compound	symmetry	case	functional	remark	result	experiment
C11H24Cl6Al2Te2	P-1, no. 2	-	r2SCAN+rVV10	-	direction-averaged hole mass mh (harmonic mean) 8.222 m_0	-
SrNb2Se6	P-31m, no. 162	-	rSCAN	-	direction-averaged hole mass mh (harmonic mean) 0.466 m_0	-
HfZrSn2O8	P422	-	DFT (r2SCAN)	doubtful	direction-averaged hole mass mh (harmonic mean) 1.810 m_0	-
CuVF6	R-3, no. 148	-	DFT (r2SCAN)	doubtful	direction-averaged hole mass mh (harmonic mean) 1.223 m_0	-
C10H10O2S2	C2/c, no. 15	+1.5% biaxial strain in the (010) plane, other dimensions held	rVV10	doubtful	direction-averaged hole mass mh (harmonic mean) 3.544 m_0	-
Sr2BiSbO6	R-3, no. 148	at 4 GPa	N12	-	direction-averaged hole mass mh (harmonic mean) 1.139 m_0	-
Hf3PtS8	P-3m1, no. 164	-	r2SCAN+D3(BJ)	-	direction-averaged hole mass mh (harmonic mean) 1.079 m_0	-
WSnO4	P213	-	AM05	-	direction-averaged hole mass mh (harmonic mean) 4.410 m_0	-
Rb2LiAlH6	Fm-3m, no. 225	-	TASK	-	direction-averaged hole mass mh (harmonic mean) 0.834 m_0; median energy of optical transitions 9.576 eV	-
Pb2Cd4Se3Te3	Cm	at 3 GPa	r2SCAN-L	-	direction-averaged hole mass mh (harmonic mean) 0.711 m_0	-
BaAt2	P-3m1, no. 164	-	r2SCAN+D3(BJ)	-	direction-averaged hole mass mh (harmonic mean) 0.660 m_0; VRH shear modulus G 4.47 GPa; Hill-averaged Young's modulus 11.68 GPa; single-crystal elastic constant C11 19.10 GPa; single-crystal elastic constant C12 6.56 GPa	-
MgSn2I6	C2/m	-	r2SCAN+rVV10	-	direction-averaged hole mass mh (harmonic mean) 1.033 m_0	-
Sr4SbAsBr2	P21/m, no. 11	-	DFT-PBEsol	-	direction-averaged hole mass mh (harmonic mean) 0.501 m_0	-
Ca2MnSbO6	C2/m	+3.6% shear strain between [001] and [010]	hybrid DFT (HSE06)	not the ground state	direction-averaged hole mass mh (harmonic mean) 1.113 m_0; largest local magnetic moment (spin contribution) 3.459 Bohr magnetons; elastic strain energy 4.233 meV atom⁻¹; τ 3.189 GPa	-
8H-carborundum	P63mc, no. 186	-2.4% biaxial strain in the (11-20) plane, other dimensions held	GFN1-xTB (tight binding)	-	direction-averaged hole mass mh (harmonic mean) 0.862 m_0; elastic strain energy 21.64 meV atom⁻¹; mean in-plane stress σ∥ (positive = tensile) -13.43 GPa	unstrained SiC (phase not stated): hole mass = 1 m_e
Sr2SnGeP4	I-4, no. 82	-	DFT (r2SCAN)	-	direction-averaged hole mass mh (harmonic mean) 0.368 m_0	-
carbon ditelluride	Pbcn, no. 60	-1.6% biaxial strain in the (001) plane	rVV10	-	direction-averaged hole mass mh (harmonic mean) 0.250 m_0; elastic strain energy 1.020 meV atom⁻¹; mean in-plane stress σ∥ (positive = tensile) -0.310 GPa	-
KAuSe	Cmcm, no. 63	-	DFT (r2SCAN)	-	direction-averaged hole mass mh (harmonic mean) 0.809 m_0	-
B5AlN4As2	R3	-	DFT (LDA)	-	direction-averaged hole mass mh (harmonic mean) 0.446 m_0	-
chalcopyrite-type CuPN2	-	+1.6% biaxial strain in the (100) plane, other dimensions held	TASK	doubtful	direction-averaged hole mass mh (harmonic mean) 2.489 m_0	-
KRb3Li4Te4	I4mm, no. 107	-1.5% biaxial strain in the (001) plane	N12	doubtful	direction-averaged hole mass mh (harmonic mean) 0.787 m_0	-
B1 rubidium fluoride	-	-	DFT (LDA)	doubtful	direction-averaged hole mass mh (harmonic mean) 2.196 m_0	-
hexagonal cadmium monosulfide	-	+1% uniaxial strain along [1-100], other dimensions held	mBEEF	-	direction-averaged hole mass mh (harmonic mean) 0.528 m_0; elastic strain energy 0.266 meV atom⁻¹; uniaxial stress σ (positive in tension) 0.811 GPa	unstrained CdS (wurtzite, P63mc): hole mass = 0.8 m_e
C18H4I4N4S4	P-1	at 6 GPa	MS1	-	direction-averaged hole mass mh (harmonic mean) 1.123 m_0	-